Calculated properties

DFT-r2SCAN run on CaMgAg2Ga2 (P-3m1) finished: bulk modulus = 60 GPa
DFT-r2SCAN run on TaMnRhPt (Pmmm) finished: bulk modulus = 227 GPa